Q: What does LAK on r2SCAN geometries give for an In atom (bonded to 5 O; to 6 O without the defect; 2.53 Å from the defect) at an O vacancy holding two H (charge 0; as two H on metals; the missing O was bonded to 2 In and 2 Ga; nearest metals Ga at 1.8 Å, In at 2.1 Å, Ga at 2.4 Å, In at 2.5 Å and In at 3.6 Å) in amorphous phase of InGaZnO4 (270 K/ps quench) (remark: such values missed their lab check, which had only other elements; a learned potential made the glass)?
A: The C_Q (e²qQ/h) of ¹¹⁵In is -165 MHz.

Task: estimate the HSE06-D3(BJ)//r2SCAN+rVV10 result for the reaction [C6H13S]* + Hf(NMe2)4 → NMe2* + [C6H13S]Hf(NMe2)3 (Hf(NMe2)4 = tetrakis(dimethylamido)hafnium) at a full inhibitor layer of hexanethiol (bound by HexSH + OH* → C6H13S* + H2O; 4.2 per nm²) on a-HfO2 slab with 6.7 surface OH per nm² (1.19 nm² cell) (remark: not checked against measurements; from a constrained structure, not a true saddle; one patch of a glass that a learned potential made; the constraint may raise the top; the products lie above the transition state).
Answer: apparent barrier (transition state vs. separated reactants) 1.39 eV

Q: What does r2SCAN give for a N–Li defect pair (N_O–Li_i) in low quartz (SiO2) (charge 0)?
A: The O Bader charge (one atom, 3.2 Å from the defect center) is -1.62 e, the average partial charge from Bader analysis of 2 silicon atoms 3.4 Å away from the defect center is 3.23 e, the O Bader charge (one atom, 3.6 Å from the defect center) is -1.62 e, the Si Bader charge (one atom, 3.6 Å from the defect center) is 3.23 e and the O Bader charge (one atom, 3.8 Å from the defect center) is -1.62 e.

Task: estimate the r2SCAN+rVV10 result for a 3-atom Rh cluster on Si(100)-(2×1):F with one F on each dimer atom (lowest form found, including any reaction with the surface) (remark: may include a change of the surface itself; an atom lies within the surface; it reacts with the surface, and a lower structure may well be missing).
Answer: minimum Rh–Rh distance within the cluster 2.73 Å, nearest-neighbor distance to a surface Si atom 2.22 Å, qB(cluster) -3.15 e, μ_spin(cluster), Hirshfeld 0.4 Bohr magnetons and adhesion energy relative to the free cluster frozen in its supported geometry (positive = bound) 12.90 eV

Q: What does RPBE ΔSCF on r2SCAN+rVV10 geometries give for a Si atom (in C3H9Si; bonded to 3 C, and to O of the surface) of reacted SiMe3Cl (split into C3H9Si (on O) and Cl (on Ru)) on Ru(0001)-(2×2) with 0.25 ML of O in hcp sites (coverage 0.99 per nm²) (remark: its lab check passed, but had no case like this; other products may be lower)?
A: The Si 2p3/2 XPS peak position on a Fermi-referenced binding-energy scale calibrated with one measured line is 100.45 eV.

Q: What does rev-vdW-DF2 give for adsorbed Mo(PF3)6 on Mo(110) (remark: this method missed its lab check)?
A: The adsorption energy E_ads (negative = bound) is -0.44 eV and the ΔEf [Mo(s), HF(g), PH3(g), H2(g) reference] is -11.90 eV.

Q: What does r2SCAN on r2SCAN+rVV10 geometries give for a surface Si atom (bonded to 4 N; 3.5 Å below the adsorbate-free surface's top heavy atom) beside reacted HfBr4 (split into Br3Hf (on N) and Br (on Si)) on amorphous Si3N4 with areal densities of 4.3 × 10¹⁴ NH2/cm² and 4.3 × 10¹⁴ NH/cm² (coverage 0.86 per nm²) (remark: one small patch, and a learned potential made the glass; the surface is metastable, as it has a lower form; other products may be lower)?
A: The Bader charge on Si in the ground state is 3.06 e and the Bader charge of Si with the core hole (hole charge included) is 2.97 e.

Q: What does r2SCAN give for the jump of one solute Ni atom into a neighboring Rh vacancy in Rh (space group Fm-3m) (2.69 Å jump with fractional vector 0, 0.5, 0.5) (remark: not checked against measurements; not relaxed in its magnetic state)?
A: The migration energy Em is 1.10 eV.

Q: What does ωB97M-V without VV10//ωB97X-D3(BJ) give for gaseous Ti(SMe)4 (name: tetrakis(methanethiolato)titanium) (remark: not checked against measurements)?
A: The α_iso (static, electronic) is 26.8 Å³.

Task: estimate the HSE06 result for Cl on N's site in wurtzite AlN (space group P63mc) (in its lowest form at each charge) (remark: not checked against measurements).
Answer: formation energy change ΔE_form at the VBM for defect charge +2 and a -1.5% hydrostatic change in cell volume 236 meV, formation energy change ΔE_form at the VBM for defect charge +2 and a +1.5% hydrostatic change in cell volume -231 meV, strain-induced shift in formation energy under -2% in-plane biaxial strain on (001), q = +2, EF = E_VBM 170 meV, strain-induced shift in formation energy under +2% in-plane biaxial strain on (001), q = +2, EF = E_VBM -157 meV, strain-induced shift in formation energy for the lowest-energy defect orientation, uniaxial stress along [100], -1% strain, q = +2, EF = E_VBM 20 meV and strain-induced shift in formation energy for the lowest-energy defect orientation, uniaxial stress along [100], +1% strain, q = +2, EF = E_VBM -25 meV

Q: What does r2SCAN give for the fcc Cu(001) / 4 atomic planes of rock-salt TiN(001) / fcc Cu(001) junction (listed from the bottom up, matched at 13:10:13 surface cells, strained by up to 2.4%, each crystal's close-packed rows turned from the last one's by 15° then 15°) (remark: an idealized interface)?
A: The TiN/upper Cu interfacial interlayer spacing is 2.24 Å, the minimum N-Cu distance at the interface between the TiN and the upper Cu is 2.05 Å and the minimum Ti-Cu distance at the interface between the TiN and the upper Cu is 2.64 Å.